First-principles data

RhCo<sub>3</sub>Si<sub>2</sub> in P-62m by r2SCAN → density 8.04 g/cm³, energy above competing phases 58 meV/atom, cohesive energy 5.22 eV/atom, states at Fermi level 0.41 per eV per atom
Pt<sub>2</sub>Y<sub>2</sub>Te<sub>5</sub> in P-1 by r2SCAN+rVV10 → volume 29.9 Å³/atom
RuMn<sub>3</sub>Sc<sub>2</sub> in P6<sub>3</sub>/mmc by r2SCAN → density 6.05 g/cm³, cohesive energy 4.28 eV/atom, states at Fermi level 0.61 per eV per atom
NiAgF<sub>4</sub> in I4<sub>1</sub>md by r2SCAN → energy of formation -1.78 eV/atom
Al2Se3 in Cc, no spin by r2SCAN+rVV10 → energy of formation -0.99 eV/atom; vs observed: Al2Se3 (monoclinic, Cc): formation enthalpy -566.9 kJ/mol (298.15 K)
monoclinic CaMgCoSnS4 in Pm, no. 6 by r2SCAN → energy of formation -1.23 eV/atom
Ga (elemental gallium) in Cmce, without spin polarization by r2SCAN → energy of formation 0.00 eV/atom
Na<sub>3</sub>NbO<sub>4</sub> (trisodium niobate) in I-42m by r2SCAN → density 2.96 g/cm³, cohesive energy 5.00 eV/atom; vs observed: Na3NbO4 (monoclinic, C2/m): density 3.84 g/cm³